Simulation summary

| formula | space group | case | functional | remark | result |
|---|---|---|---|---|---|
| monoclinic Cu2Fe | P2_1/m, no. 11 | sheared by +4.5% between the [100] and [010] axes | MGGAC | not the ground state | density of electronic states g(E) within roughly 0.4 eV on either side of the Fermi level 0.656 states/eV per atom; max. atomic spin moment m_s 2.968 μB |
| tetragonal Al4CuIr3 | P4/mmm, no. 123 | - | r²SCAN+SOC | - | density of electronic states g(E) within roughly 0.4 eV on either side of the Fermi level 0.198 states/eV per atom |
| tetragonal Ag2ScO4 | I4_1/a, no. 88 | -0.75% [001] uniaxial strain | LDA | doubtful: the average over energy may be far from the value at the Fermi level itself, and can even change the other way | density of electronic states g(E) within roughly 0.4 eV on either side of the Fermi level 0.509 states/eV per atom |
| triclinic Al12NiCo | P-1, no. 2 | uniaxial [001] strain of +2.4%, laterally clamped | GAM | - | density of electronic states g(E) within roughly 0.4 eV on either side of the Fermi level 0.397 states/eV per atom; strain energy E_s 5.362 meV atom⁻¹; σ_uniaxial (tensile > 0) 4.980 GPa |
| PbTa7O9 | P4/mmm | - | LDA | - | density of electronic states g(E) within roughly 0.4 eV on either side of the Fermi level 0.257 states/eV per atom |
| orthorhombic Sn4Mn4YLa2 | Immm, no. 71 | P = 2 GPa | r²SCAN | not the ground state | density of electronic states g(E) within roughly 0.4 eV on either side of the Fermi level 0.700 states/eV per atom; spin polarization near E_F -64.12 %; max. atomic spin moment m_s 4.071 μB |
| orthorhombic NiPdPtFe | Pmm2, no. 25 | (100)-plane biaxial strain: -3.6% | GGA-PBEsol | - | density of electronic states g(E) within roughly 0.4 eV on either side of the Fermi level 0.936 states/eV per atom; spin polarization near E_F -54.85 %; max. atomic spin moment m_s 3.149 μB; strain energy E_s 35.89 meV atom⁻¹; average in-plane stress (tensile positive) -12.75 GPa |
| tetragonal Ni2LuSi3 | I4/mmm, no. 139 | lattice parameters set to ScNi2Si3 values | MS2 | - | density of electronic states g(E) within roughly 0.4 eV on either side of the Fermi level 0.443 states/eV per atom |
| trigonal TiNb2Pb3O9 | P-3m1, no. 164 | - | optB86b-vdW | - | density of electronic states g(E) within roughly 0.4 eV on either side of the Fermi level 0.320 states/eV per atom |
| trigonal Sn3Ta2S3Se7 | P3m1, no. 156 | - | LDA | - | density of electronic states g(E) within roughly 0.4 eV on either side of the Fermi level 0.314 states/eV per atom |
| TaNb6WC4 | P3m1 | +1% biaxial strain in the (0001) plane | rev-vdW-DF2 | - | density of electronic states g(E) within roughly 0.4 eV on either side of the Fermi level 0.451 states/eV per atom |
| trigonal ZrCr4Se8 | P-3m1, no. 164 | (0001)-plane biaxial strain: +1.5% | r²SCAN | - | density of electronic states g(E) within roughly 0.4 eV on either side of the Fermi level 0.298 states/eV per atom; spin polarization near E_F 57.12 %; max. atomic spin moment m_s 2.830 μB |
| orthorhombic NbTa2C3 | Cmmm, no. 65 | - | r²SCAN | - | density of electronic states g(E) within roughly 0.4 eV on either side of the Fermi level 0.302 states/eV per atom; configurational energy (Cmcm ordering taken as zero) 0.326 meV atom⁻¹ |
| Ca2AgAuAs2 | P-6m2 | - | r²SCAN | - | density of electronic states g(E) within roughly 0.4 eV on either side of the Fermi level 0.053 states/eV per atom |
| tetragonal MoCoCaSrO6 | I-4, no. 82 | - | GAM | - | density of electronic states g(E) within roughly 0.4 eV on either side of the Fermi level 0.316 states/eV per atom; spin polarization near E_F -99.41 %; max. atomic spin moment m_s 2.637 μB |
| HfRhSn | Pnma | - | r²SCAN | - | density of electronic states g(E) within roughly 0.4 eV on either side of the Fermi level 0.534 states/eV per atom; arithmetic mean of the Voigt and Reuss shear moduli 52.08 GPa; Hill-averaged Young's modulus 138.1 GPa; Poisson's ratio (Voigt–Reuss–Hill average) 0.326; longitudinal sound velocity v_l (polycrystalline) 4.177 km s⁻¹; speed of sound (shear waves, polycrystal) 2.122 km s⁻¹ |
| tetragonal TaNbVO6 | P4_2nm, no. 102 | - | GGA-PBEsol | not the ground state | density of electronic states g(E) within roughly 0.4 eV on either side of the Fermi level 0.423 states/eV per atom; spin polarization near E_F 34.00 %; max. atomic spin moment m_s 1.998 μB |
| cubic Mn6LuSe8 | Fm-3m, no. 225 | - | BLYP | not the ground state | density of electronic states g(E) within roughly 0.4 eV on either side of the Fermi level 0.880 states/eV per atom; spin polarization near E_F -58.51 %; max. atomic spin moment m_s 3.769 μB |
| monoclinic GaInB2P4 | C2, no. 5 | ordered Amm2 structure | GGA-PBEsol | - | density of electronic states g(E) within roughly 0.4 eV on either side of the Fermi level 0.044 states/eV per atom |
| tetragonal AlPu3 | P4mm, no. 99 | (001)-plane biaxial strain: +3.6% | HSE06 | - | density of electronic states g(E) within roughly 0.4 eV on either side of the Fermi level 0.583 states/eV per atom; max. atomic spin moment m_s 4.333 μB |
| monoclinic Zn3Sn3SeTe5 | P2/m, no. 10 | - | LDA | - | density of electronic states g(E) within roughly 0.4 eV on either side of the Fermi level 0.283 states/eV per atom |
| trigonal Sn3Si3C4Ge2 | P3m1, no. 156 | - | mBEEF | - | density of electronic states g(E) within roughly 0.4 eV on either side of the Fermi level 0.123 states/eV per atom |
| monoclinic Ni8RhTi2 | C2/m, no. 12 | lattice parameters set to V2RhNi8 values | GGA-PBEsol | - | density of electronic states g(E) within roughly 0.4 eV on either side of the Fermi level 1.114 states/eV per atom |
| tetragonal In11Nb5 | P4mm, no. 99 | - | r²SCAN | - | density of electronic states g(E) within roughly 0.4 eV on either side of the Fermi level 0.474 states/eV per atom |
| tetragonal TiW3Ta2C6 | P4mm, no. 99 | - | rSCAN | - | density of electronic states g(E) within roughly 0.4 eV on either side of the Fermi level 0.383 states/eV per atom |
| cubic SiTe2 | Pa-3, no. 205 | +1.6% [111] uniaxial strain | OFR2 | - | density of electronic states g(E) within roughly 0.4 eV on either side of the Fermi level 0.584 states/eV per atom |
| triclinic C24H12Cl4N4O2S8 | P-1, no. 2 | P = 0.5 GPa | vdW-DF | - | density of electronic states g(E) within roughly 0.4 eV on either side of the Fermi level 0.080 states/eV per atom |
| orthorhombic ZnNiCoO4 | Imma, no. 74 | - | GGA-PBEsol | - | density of electronic states g(E) within roughly 0.4 eV on either side of the Fermi level 0.358 states/eV per atom; spin polarization near E_F 64.28 %; max. atomic spin moment m_s 0.795 μB |
| trigonal Re2W2S5Te3 | P3m1, no. 156 | - | r²SCAN+D3(BJ) | - | density of electronic states g(E) within roughly 0.4 eV on either side of the Fermi level 0.348 states/eV per atom |
| monoclinic Al8Cu2W | C2/m, no. 12 | - | GGA-PBEsol | - | density of electronic states g(E) within roughly 0.4 eV on either side of the Fermi level 0.326 states/eV per atom |
| tetragonal Cu2Sc2S5 | P4_2/m, no. 84 | - | GGA-PBEsol | - | density of electronic states g(E) within roughly 0.4 eV on either side of the Fermi level 0.317 states/eV per atom |
| Cu2ZnGeS4 | Ama2 | on the lattice of Cu2ZnSnS4 | LDA | - | density of electronic states g(E) within roughly 0.4 eV on either side of the Fermi level 0.326 states/eV per atom |